Simulation summary

BSE on r2SCAN run on NbNOF6 (P42cm) finished: linear dichroism at the O 1s absorption edge = 14.56 Mb, redshift of the first oxygen K-edge peak from the conduction band onset by the Bethe-Salpeter equation = 7.7 eV
BSE on r2SCAN run on NO2W2F13 (P-1) finished: linear dichroism at the O 1s absorption edge = 11.57 Mb, redshift of the first oxygen K-edge peak from the conduction band onset by the Bethe-Salpeter equation = 7.9 eV
BSE on r2SCAN run on SrO2 (I4/mmm) finished: linear dichroism at the O 1s absorption edge = 16.53 Mb, redshift of the first oxygen K-edge peak from the conduction band onset by the Bethe-Salpeter equation = 5.0 eV
BSE on r2SCAN run on OF2 (Aea2) finished: linear dichroism at the O 1s absorption edge = 18.19 Mb, redshift of the first oxygen K-edge peak from the conduction band onset by the Bethe-Salpeter equation = 8.6 eV
BSE on r2SCAN run on (CO2)(BF3)2 (P-1) finished: linear dichroism at the O 1s absorption edge = 8.98 Mb, redshift of the first oxygen K-edge peak from the conduction band onset by the Bethe-Salpeter equation = 6.9 eV
BSE on r2SCAN run on (NO)(PF6) (P1) finished: linear dichroism at the O 1s absorption edge = 15.52 Mb, redshift of the first oxygen K-edge peak from the conduction band onset by the Bethe-Salpeter equation = 8.0 eV
BSE on r2SCAN run on NO2SbF6 (Cmmm) finished: linear dichroism at the O 1s absorption edge = 11.52 Mb, redshift of the first oxygen K-edge peak from the conduction band onset by the Bethe-Salpeter equation = 8.2 eV
BSE on r2SCAN run on Bi4O2F10 (P-1) finished: linear dichroism at the O 1s absorption edge = 16.36 Mb, redshift of the first oxygen K-edge peak from the conduction band onset by the Bethe-Salpeter equation = 3.8 eV
BSE on r2SCAN run on Ag2NOF7 (P21) finished: linear dichroism at the O 1s absorption edge = 11.84 Mb, redshift of the first oxygen K-edge peak from the conduction band onset by the Bethe-Salpeter equation = 4.9 eV
BSE on r2SCAN run on CO2 (Pa-3) finished: linear dichroism at the O 1s absorption edge = 0.00 Mb, redshift of the first oxygen K-edge peak from the conduction band onset by the Bethe-Salpeter equation = 6.1 eV
BSE on r2SCAN run on CuNOF6 (C2) finished: linear dichroism at the O 1s absorption edge = 14.50 Mb, redshift of the first oxygen K-edge peak from the conduction band onset by the Bethe-Salpeter equation = 6.5 eV
BSE on r2SCAN run on Ag3NOF8 (P4/n) finished: linear dichroism at the O 1s absorption edge = 14.08 Mb, redshift of the first oxygen K-edge peak from the conduction band onset by the Bethe-Salpeter equation = 3.6 eV